Calculated properties

[r²SCAN] La2Rh3IrGa4 [P-4m2]: volume = 18.8 Å³ per atom
[r²SCAN] Na6VO5Br [F-43m]: mean Bader basin volume (Na) = 9.6 Å³, mean Bader basin volume (V) = 7.6 Å³, mean Bader basin volume (O) = 20.9 Å³, mean Bader basin volume (Br) = 48.3 Å³